Calculated properties

PET-OMat-S (machine-learned potential) run on MgY2Pd3Al4 (space group P-4m2), Pt substituting for Pd (8-fold site), 1 in 12 finished: substitution energy = -0.60 eV
r2SCAN+rVV10 run on Pt2S2SeTe (space group P3m1), As substituting for Te (site 2 of 2), 1 in 6 finished: substitution energy = -0.11 eV
HSE06 hybrid DFT run on Ta2Cu3Tl3S8 (space group #1), As replacing S (As(S)) (site 1 of 4), substituted fraction x = 1/16 finished: substitution energy = 2.21 eV
MACE-MPA-0 (machine-learned potential) run on Heusler GaMnCo2, Sb replacing Mn (Sb(Mn)), substituted fraction x = 1/8 finished: substitution energy = 1.05 eV
r2SCAN+D3(BJ) run on Bi3SbS3Te3 (space group #8), P replacing S (P(S)) (next to 3 Bi), substituted fraction x = 1/9 finished: substitution energy = 1.85 eV
DFT (PBEsol) run on SnAg2La5 (space group #140), Y replacing La (Y(La)) (12-fold site), substituted fraction x = 1/20 finished: substitution energy = -0.03 eV
HSE06 hybrid DFT run on MoZr3Si2 (space group #26), Cr replacing Mo (Cr(Mo)), substituted fraction x = 1/4 (remark: doubtful: it includes the strain energy of another functional's geometry) finished: substitution energy = 1.01 eV
r2SCAN meta-GGA run on chalcopyrite CuAlS2 (space group I-42d), Fe substituting for Cu, 1 in 8 finished: substitution energy = 0.86 eV
HSE06 hybrid DFT run on ZnAgSc4 (space group #123), Cd replacing Zn (Cd(Zn)), substituted fraction x = 1/4 finished: substitution energy = 0.36 eV
vdW-DF2 run on Ba2SrS3 (space group P-3m1), Y substituting for Ba, 1 in 18 (remark: doubtful: it includes the strain energy of another functional's geometry) finished: substitution energy = 0.95 eV
r2SCAN meta-GGA run on Ga7PAs5Sb (space group #1), Pb replacing Ga (Pb(Ga)) (site 3 of 7), substituted fraction x = 1/14 (remark: doubtful) finished: substitution energy = 1.75 eV
MACE-MPA-0 (machine-learned potential) run on Fe4VTi3 (space group #123), Co replacing Fe (Co(Fe)) (8-fold site), substituted fraction x = 1/16 finished: substitution energy = 0.00 eV
r2SCAN+D3(BJ) run on AgYBaS2Se (space group #63), Br replacing Se (Br(Se)), substituted fraction x = 1/6 finished: substitution energy = 1.01 eV
HSE06 hybrid DFT run on Al2GaY (space group #123), In replacing Al (In(Al)), substituted fraction x = 1/16 finished: substitution energy = 0.13 eV
DFT (PBEsol) run on CoIr3 (space group #187), Al replacing Co (Al(Co)), substituted fraction x = 1/9 finished: substitution energy = -1.51 eV
HSE06 hybrid DFT run on Co3Fe2 (space group #139), Cu replacing Co (Cu(Co)) (8-fold site), substituted fraction x = 1/15 (remark: doubtful: it includes the strain energy of another functional's geometry) finished: substitution energy = 1.32 eV
r2SCAN meta-GGA run on BiCu2O4 (space group #15), Sn replacing Bi (Sn(Bi)), substituted fraction x = 1/4 finished: substitution energy = -1.28 eV
DFT-LDA run on CdP2 (space group Pna21), Ni substituting for P (site 2 of 2), 1 in 16 (remark: doubtful: it includes the strain energy of another functional's geometry) finished: substitution energy = 1.97 eV
r2SCAN+D3(BJ) run on TaSe2 (space group P-6m2), Cd substituting for Ta (site 3 of 3), 1 in 12 finished: substitution energy = 3.03 eV
r2SCAN+D3(BJ)-ATM run on AlB3P3As (space group #6), Te replacing As (Te(As)), substituted fraction x = 1/8 finished: substitution energy = 2.41 eV
MACE-MPA-0 (machine-learned potential) run on Ni7Nb (space group #187), Cu replacing Ni (Cu(Ni)) (site 3 of 3), substituted fraction x = 1/21 finished: substitution energy = 0.30 eV
MACE-MPA-0 (machine-learned potential) run on Hf2RuSi2 (space group C2/m), Mn substituting for Ru, 1 in 6 finished: substitution energy = 0.49 eV
r2SCAN+rVV10 run on cubic antiperovskite Ca3GeO, Cu replacing Ca (Cu(Ca)), substituted fraction x = 1/21 (remark: doubtful: it includes the strain energy of another functional's geometry) finished: substitution energy = 3.11 eV
HSE06 hybrid DFT run on RhIr3Ca2P4 (space group #21), Te replacing P (Te(P)) (site 1 of 3), substituted fraction x = 1/12 finished: substitution energy = 2.62 eV